{"formula": "(10-10)-plane 180° domain wall of wz-ZnO", "case": "IDB* boundary on {10-10}, +3% equibiaxial strain ⊥ c", "xc": "HSE06 on r²SCAN+rVV10 geometries", "remark": "not checked against measurements", "domain wall energy density [mJ/m²]": 120.6, "barrier to domain-wall propagation by one step, whole wall moving together [mJ/m²]": 150.1}
{"formula": "180° DW parallel to (11-20) in R3c LiTaO3", "case": "Y wall, -2% biaxial strain perpendicular to the polar axis", "xc": "PBEsol", "remark": "not checked against measurements", "domain wall energy density [mJ/m²]": 79.6, "barrier to domain-wall propagation by one step, whole wall moving together [mJ/m²]": 34.8, "ΔP across the domain wall [μC/cm2]": 127.9}